First-principles data

amorphous SiO$_{2}$ surface bearing 4.1 OH groups per nm², bis(cyclopentadienyl)ruthenium adsorbed on a full inhibitor layer of trimethoxy(propyl)silane (bound by Si(nPr)(OMe)3 + H* → SiC5H13O2* + CH4O; 2.8 per nm²), cell footprint 1.45 nm² by optB88-vdW//r²SCAN+rVV10 (remark: not checked against measurements; one patch of a glass that a learned potential made; the slab has a lower form) -> molecular ΔE$_{ads}$ (negative for binding) -0.70 eV
bare cobalt(0001), HfCl4 adsorbed on a full inhibitor layer of bis(dimethylamino)dimethylsilane (bound by SiMe2(NMe2)2 → SiC6H17N2* + ½ H2; 0.7 per nm²), cell footprint 1.47 nm² by r²SCAN+rVV10 (remark: not checked against measurements) -> molecular ΔE$_{ads}$ (negative for binding) -2.40 eV
bare tungsten(110), tetrakis(dimethylamido)molybdenum adsorbed on a full inhibitor layer of bis(dimethylamino)dimethylsilane (bound by SiMe2(NMe2)2 → SiC4H12N* + C2H6N*; 1.3 per nm²), less one molecule per cell,, cell footprint 1.48 nm² by rev-vdW-DF2//r²SCAN+rVV10 (remark: not checked against measurements; the inhibitors move aside, over an unknown barrier) -> molecular ΔE$_{ads}$ (negative for binding) -2.70 eV
bare molybdenum(110), tetrakis(dimethylamido)hafnium adsorbed on a full inhibitor layer of 3-hexyne (bound by hexyne → C6H9* + ½ H2; 3.3 per nm²), less one molecule per cell,, cell footprint 1.54 nm² by r²SCAN+rVV10 (remark: not checked against measurements) -> molecular ΔE$_{ads}$ (negative for binding) -0.88 eV
amorphous Al$_{2}$O$_{3}$ surface bearing 7.2 OH groups per nm², WF6 adsorbed on a full inhibitor layer of acetic acid (bound by AcOH + OH* → C2H3O2* + H2O; 5.4 per nm²), less one molecule per cell,, cell footprint 1.11 nm² by rev-vdW-DF2//r²SCAN+rVV10 (remark: not checked against measurements; one patch of a glass that a learned potential made; the reference layer relaxed to a lower form; the slab has a lower form) -> molecular ΔE$_{ads}$ (negative for binding) -0.38 eV
amorphous HfO$_{2}$ surface bearing 6.7 OH groups per nm², HfCl4 adsorbed on a full inhibitor layer of ethanol (bound by EtOH + OH* → C2H5O* + H2O; 5.9 per nm²), less one molecule per cell,, cell footprint 1.19 nm² by optB88-vdW//r²SCAN+rVV10 (remark: not checked against measurements; it binds more strongly between the inhibitors; one patch of a glass that a learned potential made) -> molecular ΔE$_{ads}$ (negative for binding) -0.77 eV
clean C54-TiSi$_{2}$(001), tricarbonyl(trimethylenemethane)ruthenium adsorbed on a full inhibitor layer of butanethiol (bound by BuSH → C4H9S* + H*; 5.1 per nm²), less one molecule per cell,, cell footprint 1.57 nm² by optB88-vdW//r²SCAN+rVV10 (remark: not checked against measurements; includes a rearrangement of the surface; the slab has a lower form) -> molecular ΔE$_{ads}$ (negative for binding) -0.60 eV
bare Pt(111), MoOCl4 adsorbed, 1.07 nm² cell by r²SCAN+rVV10 (remark: its electronic state is in doubt) -> molecular ΔE$_{ads}$ (negative for binding) -2.57 eV
bare TiN(100), (1-ethyl-1,4-cyclohexadiene)(ethylbenzene)ruthenium adsorbed on a full inhibitor layer of butanal (bound by butanal → C4H7O* + ½ H2; 5.6 per nm²), 1.78 nm² cell by optB88-vdW//r²SCAN+rVV10 (remark: not checked against measurements; its electronic state is in doubt) -> molecular ΔE$_{ads}$ (negative for binding) -0.86 eV
bare copper(111), RuO4 adsorbed on a full inhibitor layer of pyridine (bound by pyridine → C5H4N* + ½ H2; 4.7 per nm²), less one molecule per cell,, cell footprint 1.48 nm² by r²SCAN+rVV10 (remark: not checked against measurements) -> molecular ΔE$_{ads}$ (negative for binding) -3.63 eV
bare Ru(0001), tricarbonyl(trimethylenemethane)ruthenium adsorbed on a full inhibitor layer of benzaldehyde (bound by benzaldehyde → C7H5O* + ½ H2; 2.5 per nm²), 1.57 nm² cell by rev-vdW-DF2//r²SCAN+rVV10 (remark: not checked against measurements) -> molecular ΔE$_{ads}$ (negative for binding) -0.61 eV
amorphous Si$_{2}$N$_{2}$O functionalized with NH$_{2}$ at 1.7/nm², OH at 3.4/nm² and NH at 3.4/nm², butanethiol adsorbed, cell footprint 1.18 nm² by rev-vdW-DF2//r²SCAN+rVV10 (remark: not checked against measurements; one patch of a glass that a learned potential made; the slab has a lower form) -> molecular ΔE$_{ads}$ (negative for binding) -0.67 eV
amorphous Ta$_{2}$O$_{5}$ surface bearing 4.7 OH groups per nm², H2 adsorbed on a full inhibitor layer of (dimethylamino)trimethylsilane (bound by SiMe3(NMe2) + H* → SiC3H9* + C2H7N; 3.9 per nm²), cell footprint 1.27 nm² by optB88-vdW//r²SCAN+rVV10 (remark: r2SCAN+rVV10 missed its lab check on layers' densities and losses; one patch of a glass that a learned potential made; the slab has a lower form) -> molecular ΔE$_{ads}$ (negative for binding) -0.10 eV
hydroxylated m-ZrO$_{2}$($\bar{1}$11) with 4.5 bridging OH/nm², MoO2Cl2 adsorbed on a full inhibitor layer of butanal (bound by butanal + H* → C4H9O*; 3.0 per nm²), cell footprint 1.33 nm² by ωB97M-V//r²SCAN+rVV10 (remark: not checked against measurements; it binds more strongly between the inhibitors) -> molecular ΔE$_{ads}$ (negative for binding) -1.42 eV
amorphous TiO$_{2}$ surface bearing 4.1 OH groups per nm², MoCl5 adsorbed on a full inhibitor layer of (dimethylamino)trimethylsilane (bound by SiMe3(NMe2) + H* → SiC3H9* + C2H7N; 3.4 per nm²), cell footprint 1.46 nm² by rev-vdW-DF2//r²SCAN+rVV10 (remark: not checked against measurements; one patch of a glass that a learned potential made) -> molecular ΔE$_{ads}$ (negative for binding) -0.50 eV